- beta-Hg₃K₂Ge₂S₈: r²SCAN with spin–orbit coupling undoped Seebeck coefficient (900 K) -484 μV/K
- MgCa₂O₃ (P3̄m1, no. 164), mobile electrons: HSE06 with spin–orbit coupling highest power factor over relaxation time (300 K) 12 ×10¹⁰ W/(m K² s), highest power factor over relaxation time (600 K) 34 ×10¹⁰ W/(m K² s), highest power factor over relaxation time (900 K) 61 ×10¹⁰ W/(m K² s)
- Ni4Pd5 (I4/mmm): PBEsol resistivity at 300 K (a) 4.6 μΩ cm, resistivity at 300 K (c) 3.9 μΩ cm
- bismuth sulfate (R3̄c, no. 167): r2SCAN (remark: has imaginary modes) electronic permittivity 2.83, refractive index 1.68, birefringence 0.033, reflectance below the gap 0.065, electronic polarisability 26.8 Å³ per formula unit, highest polar longitudinal frequency 1247 cm-1
- Ge₂Se₃S (Cm, no. 8): r²SCAN with spin–orbit coupling undoped Seebeck coefficient (best conducting, 900 K) -624 μV/K, undoped Seebeck coefficient (second, 900 K) -432 μV/K, undoped Seebeck coefficient (third, 900 K) -385 μV/K
- HoSI (Pmmn, no. 59), at T = 300 K: r²SCAN+rVV10 median speed (heat carriers along the worst direction) 0.80 km/s, median lifetime (heat carriers along the worst direction) 14 ps
- triclinic Ca₂P₂O₇·2H₂O, mobile electrons: r²SCAN with spin–orbit coupling Seebeck coefficient at 900 K (doping 1e+18 per cm³) -559 μV/K, Seebeck coefficient at 900 K (doping 1e+19 per cm³) -362 μV/K, Seebeck coefficient at 900 K (doping 1e+20 per cm³) -176 μV/K
- SrCaZnBi2 (Cmc21), electrons: r²SCAN with spin–orbit coupling (remark: The undoped crystal's own electrons and holes change the coefficient by 10 μV/K or more up to 10¹⁹ per cm³ at 300 K, up to 10²⁰ at 600 K and up to 10²⁰ at 900 K, and the second set's often at heavier doping and lower temperature too. Those values hang on the overlap, and on giving electrons and holes the same relaxation time. r2SCAN can close a real gap. HSE06 gives these bands no gap) Seebeck coefficient at 600 K (doping 1e+18 per cm³) -18 μV/K, Seebeck coefficient at 600 K (doping 1e+19 per cm³) -28 μV/K, Seebeck coefficient at 600 K (doping 1e+20 per cm³) -80 μV/K, Seebeck coefficient at 600 K (doping 1e+21 per cm³) -36 μV/K
- GeAsS (Pnna, no. 52), at T = 600 K: r²SCAN+rVV10 lattice thermal conductivity (a) 3.4 W/(m K), lattice thermal conductivity (b) 3.6 W/(m K), lattice thermal conductivity (c) 0.51 W/(m K)
- BiGdO₄ (P2₁/c, no. 14), at T = 600 K: r2SCAN frequency below which heat is carried in 100 nm grains (50%) 59 cm-1, frequency below which heat is carried in 100 nm grains (90%) 274 cm-1
- HgMgSe₂ (Pna2₁, no. 33): r²SCAN+rVV10 and r²SCAN elastic constant (C44) 12.2 GPa, elastic constant (C55) 12.0 GPa, elastic constant (C66) 13.2 GPa
- Ca2ZrWO6 (P21/c): r²SCAN+U vibrational free energy (50 K) 61 meV/atom, vibrational free energy (100 K) 59 meV/atom, vibrational free energy (200 K) 50 meV/atom, vibrational free energy (298 K) 33 meV/atom, vibrational free energy (600 K) -58 meV/atom, vibrational free energy (1000 K) -233 meV/atom
- SrGeWO6 (P312), at 300 K: r2SCAN lattice thermal conductivity 4.1 W/(m K), isotopically pure lattice thermal conductivity 4.2 W/(m K), lattice thermal conductivity in 100 nm grains 3.0 W/(m K), lattice thermal diffusivity 1.8 mm²/s, isochoric heat capacity 2.29 MJ/(m³ K), heat capacity weighted anharmonic linewidth percent of frequency 2.8
- AlCrSbO6 (P42nm): r²SCAN+U and HSE06 static dielectric constant 18.0
- BiMgBaF (P4/nmm, no. 129), mobile electrons: HSE06 with spin–orbit coupling Seebeck coefficient at 900 K (doping 1e+18 per cm³) -506 μV/K, Seebeck coefficient at 900 K (doping 1e+19 per cm³) -354 μV/K, Seebeck coefficient at 900 K (doping 1e+20 per cm³) -187 μV/K, Seebeck coefficient at 900 K (doping 1e+21 per cm³) -96 μV/K
- BaTi₃B₄O₁₂ (C2, no. 5): r²SCAN+U mean phonon frequency (Ba) 116 cm-1, mean phonon frequency (Ti) 288 cm-1, mean phonon frequency (B) 879 cm-1, mean phonon frequency (O) 488 cm-1